| Compound | Functional | Remark | Result |
|---|---|---|---|
| Ta2B/AlGaN2 (0001) interface | r2SCAN with HSE06 band edges | this method failed its lab check | electron barrier 1.19 eV; hole barrier 2.99 eV |
| a-Si0.8La0.2O1.9 on top of GaN | r2SCAN with hybrid band edges | a learned potential made the glass; this method failed a lab check: barrier for electrons | electron barrier 3.36 eV |
| crystalline PtRu gate electrode on a-HfO2, interfacial oxygen 7 nm⁻² | r2SCAN with HSE06 band edges | a learned potential made the glass; doubtful | hole barrier 1.841 eV |
| MgSe0.25Te0.75/Hg0.6875Zn0.3125Te on MgS0.125Te0.875(001) | HSE06 with spin–orbit coupling | - | electron barrier from the first layer into the second -1.457 eV; hole barrier from the first layer into the second -1.090 eV; calculated first layer's gap 2.825 eV; calculated second layer's gap 0.278 eV |
| TiAl (101)/MgF2 (110) (rutile type) interface | r2SCAN+rVV10 | - | spacing 2.15 Å |
| rhombohedral ZrCl2 (0001) on an orthorhombic CdP2 (110) substrate | r2SCAN+rVV10 | - | work of separation 0.26 J/m²; shortest distance across 3.14 Å; interface dipole -0.28 eV |
| monoclinic ZrTe3 (001) on a hexagonal La (0001) substrate | r2SCAN+rVV10 | - | work of separation 2.09 J/m²; shortest distance across 3.22 Å; contact potential 1.43 eV |
| vertical GaSe/GeI2 heterostructure of monolayers | r2SCAN+rVV10 with HSE06 band edges | this method failed a lab check: barrier for holes | hole barrier from the lower sheet into the upper 0.077 eV |